We ran SevenNet-l3i5 (machine-learned potential) on AgNa2RbSO in Pmn2_1, #31 and found that its bulk modulus is 24 GPa.

We ran DFT-HSE06 on Cs3TeO4F in P-43m, #215 (-1.5% (111) biaxial strain) and found that its calculated smallest direct gap is 5.066 eV.

When CdCu2SiSeTe3 in Cm, #8 (ε_[100] = -1%, uniaxial) is calculated with HISS, the calculated band gap is 1.72 eV.

We ran DFT-r2SCAN on NiAuSn2 in P-3m1 and found that its volume is 19.5 Å³ per atom.

When AuInS2 in R-3m is calculated with DD-r2SCANH, the calculated band gap is 2.03 eV.

We ran DFT-HSE06 on the scandium gold sulfide ScAuS2 in R3m, #160 and found that its calculated band gap is 1.46 eV.

When NbIrCo4 in F-43m is calculated with LDA (VWN), the density of states within about 0.2 eV of the Fermi level is 1.684 states/eV per atom, the spin polarisation near the Fermi level is -56.45 % and the largest spin moment on one atom is 1.336 μB.

We ran DFT-r2SCAN on the Sc-Ti-V-Ni compound Sc4TiVNi6 in C2/m, #12 and found that its density is 5.904 g/cm³, its mean distance to the nearest neighbour is 2.487 Å, its lattice constant a is 8.413 Å, its lattice constant b is 6.128 Å, its lattice constant c is 7.198 Å and its β of the conventional cell is 107.0 °.

We ran DFT-r2SCAN on Rb2LiZrOF5 in I4mm and found that its density is 4.135 g/cm³, its mean distance to the nearest neighbour is 2.209 Å, its lattice constant a is 5.862 Å, its lattice constant c is 8.881 Å and its mean distance from the Li site to its 6 nearest neighbours is 2.215 Å.

When Ga2AlBAs4 in P-42m is calculated with PET-OMat-S (machine-learned potential) (remark: without LO-TO splitting), the highest zone-center phonon is 513 cm⁻¹.

When wurtzite MgTe in P63mc (-3% uniaxial strain along [11-20], other dimensions held) is calculated with DD-PBE0, the calculated smallest direct gap is 3.705 eV. As measured, unstrained MgTe (β, wurtzite, P63mc) has a band gap of 3.49 eV (direct).

We ran optB88-vdW on CdLiPSe4 in I-4, #82 and found that its volume is 27.2 Å³ per atom.

We ran DFT-PBEsol on the Ag-Cu compound AgCu in P6_3/mmc, #194 and found that its density of states within about 0.2 eV of the Fermi level is 0.268 states/eV per atom, its mean Fermi velocity is 7.939 10⁵ m/s, its Drude plasma energy (mean over directions) is 6.207 eV, its Drude plasma energy (in the basal plane) is 5.892 eV, its Drude plasma energy (along c) is 6.793 eV and its resistivity times mean free path, ρλ (mean over directions) is 12.50 10⁻¹⁶ Ω m².

When the radium sulfide RaS in Fm-3m, #225 is calculated with DFT-r2SCAN, the mean electronic relative permittivity is 4.267, the long-wavelength refractive index (mean over directions) is 2.066 and the birefringence (extraordinary less ordinary index) is 0.000.

We ran WC on Lu2MgSiO6 in I4/m, #87 and found that its hole mass (harmonic mean over directions) is 2.093 m_e.

We ran DFT (LDA) on the rhenium nitride Re2N in P6_3/mmc, #194 and found that its volume is 11.2 Å³ per atom.